Computed values

Within DFT (r2SCAN), a (100) slab of LaCoSi (about 8 Å thick (on the ordered crystal's own axes), with Sn for the outermost Si) is found to have a work function of 3.0 eV.

A (110)-oriented surface of LiSc2Pt (No. 225) (9.2 Å film) was studied in DFT-PBEsol, where its work function equals 3.8 eV.

The (10-10) surface of Sn3SeTe2 (P-3m1) (3.8 Å film) was studied in DFT-PBEsol, where its work function equals 4.3 eV.

Within DFT (LDA), a (110) slab of Au2Al (about 9 Å thick, with Zn for the outermost Al) is found to have a work function of 5.2 eV.

A (001)-oriented surface of ordered CoGe0.5Si0.5 (No. 4) (13.5 Å film) was studied in DFT-PBEsol, where its work function equals 4.6 eV.

A (100)-oriented surface of CrCTe (No. 31) (8.5 Å film) was studied in AM05, where its work function equals 4.2 eV.

A (11-20)-oriented surface of Co6Cu (No. 166) (4.9 Å film) was studied in DFT-PBEsol, where its work function equals 4.5 eV.

A freestanding sheet of CoSe (No. 129) (4 layers) was studied in PBE+D3(BJ), where its work function equals 4.2 eV.

Within DFT-PBE, a (110) slab of AuInSn (about 9 Å thick) is found to have a work function of 4.1 eV.

Within DFT-PBE, a (100)-oriented surface of IrNiSi2 (No. 31) (3.5 Å film) is found to have a work function of 4.6 eV.

Within PBE+D3(BJ), a freestanding sheet of V2PAsS6 (No. 8) (2 layers) (remark: doubtful) is found to have a work function of 5.0 eV.

A sheet of Zr3TiSe8 was studied in DFT-PBEsol, where its work function equals 5.3 eV.

Within r²SCAN+rVV10, a sheet of Hf4SeS3Te4 (P3m1) (1 layer) is found to have a work function of 4.7 eV.

Within DFT (LDA), a (100)-oriented surface of petříčekite (CuSe2) (12.4 Å film) is found to have a work function of 5.1 eV.

Within WC, a (10-10)-oriented surface of WP (No. 186) (7.8 Å film) is found to have a work function of 4.8 eV.

A (11-20)-oriented surface of CuCrS2 (No. 160) (3.5 Å film) was studied in DFT (LDA), where its work function equals 4.9 eV.